## Ge5As2Te8 (P-3m1)
r²SCAN with spin-orbit coupling results
bandgap computed using r2SCAN with SOC: 0.00 eV